DFT results

| crystal | space group | system | method | remark | result |
|---|---|---|---|---|---|
| a-SnO2 | - | one H2O molecule, site of lowest insertion energy in one supercell, nearest atom of the unperturbed glass 1.99 Å from its center, tightest contact H–O 1.45 Å | r²SCAN+rVV10 | not checked against measurements; a learned potential made the glass; for the intact gas, which may also react with the glass | ΔE_sol (free gas → dissolved state, negative if exothermic) -0.05 eV; solution-energy zero-point correction ΔE_ZPE 0.13 eV |
| Ta4N3 | I4/mmm | Sb on N's site, vacancy-ordered rock-salt structure, the lowest of the inequivalent sites | PBEsol on r²SCAN geometries | not checked against measurements | solution energy of Sb relative to bulk Sb and N2 10.05 eV |
| Si3Ti5 | No. 193 | hydrogen interstitial, lowest-energy site, H coordinated by 6 Ti, relative to gas-phase H2 | r2SCAN | not checked against measurements | solution energy E_sol excluding zero-point energy -0.62 eV; heat of solution with zero-point correction -0.62 eV |
| an extra W atom in hydrogenated amorphous silicon nitride (SiN:H) with 20% H | - | charge 0, mean over cells' lowest sites | DD-PBE0 on r²SCAN geometries | not checked against measurements; the glass is a bond-switching model | E_sol vs. isolated W atom -5.19 eV |
| TiTaN2 | I41/amd | Nb on Ta's site, an ordered alloy | PBEsol on r²SCAN geometries | not checked against measurements | solution energy of Nb relative to bulk Nb and bulk Ta 0.15 eV |
| interstitial Zr in amorphous Ta39Al14N47 | - | optimized from starting points in the largest free-volume pockets, avg. over sites | r2SCAN | not checked against measurements; a learned potential made the glass | formation energy in the Zr-rich limit (bulk Zr reference) -0.46 eV |
| interstitial Ni in amorphous SrTiO3 | - | charge state +2, EF at midgap, averaged over the lowest-energy site of each cell | PBEsol on r²SCAN geometries | not checked against measurements; a learned potential made the glass | formation energy in the Ni-rich limit (bulk Ni reference) 1.04 eV; E_sol vs. isolated Ni atom -4.42 eV |
| Al2Au | No. 225 | platinum dopant on a gold site, chemical potentials bounded by the elemental phases or spontaneous vacancy formation, competing compounds not considered | RPBE on r²SCAN geometries | not checked against measurements | Pt impurity formation energy in the Au-rich limit, referenced to bulk Pt -1.58 eV; Pt impurity formation energy in the Al-rich limit, referenced to bulk Pt -2.83 eV |
| NiSi2 | No. 225 | carbon interstitial, most favorable position, C surrounded by 3 Si and 1 Ni atoms, supplied by CH4 decomposition with H2 evolution | r2SCAN | not checked against measurements | solution energy E_sol excluding zero-point energy 4.81 eV; heat of solution with zero-point correction 4.27 eV |
| Ta4N5 | I4/m | Ti on Ta's site | r2SCAN | not checked against measurements | solution energy of Ti relative to bulk Ti and bulk Ta -1.54 eV |
| N6Ta5 | No. 193 | vanadium dopant on a tantalum site, energetically preferred site among the inequivalent ones | RPBE on r²SCAN geometries | not checked against measurements | solution energy of V relative to bulk V and bulk Ta -0.43 eV |
| RhAl | Pm-3m | Os on Al's site, rich limits set by the pure elements or spontaneous vacancies, ignoring other compounds | RPBE on r²SCAN geometries | not checked against measurements | Os impurity formation energy in the Rh-rich limit, referenced to bulk Os 2.42 eV; Os impurity formation energy in the Al-rich limit, referenced to bulk Os 4.00 eV |
| AlSc | No. 221 | platinum dopant on an aluminum site, chemical potentials bounded by the elemental phases or spontaneous vacancy formation, competing compounds not considered | r2SCAN | not checked against measurements | Pt impurity formation energy in the Sc-rich limit, referenced to bulk Pt -2.39 eV; Pt impurity formation energy in the Al-rich limit, referenced to bulk Pt -1.40 eV |
| Al | No. 225 | titanium on a lattice site | optB86b-vdW on r²SCAN geometries | not checked against measurements | Ti defect formation energy (reference: elemental bulk Ti) -1.01 eV |
| B2Ta | No. 191 | titanium interstitial | PBEsol on r²SCAN geometries | not checked against measurements; it pushes an atom of B off its site | Ti defect formation energy (reference: elemental bulk Ti) 9.32 eV |
| AlCTi2 | No. 194 | antimony interstitial | PBEsol on r²SCAN geometries | not checked against measurements; it pushes an atom of Al off its site | Sb defect formation energy (reference: elemental bulk Sb) -0.09 eV |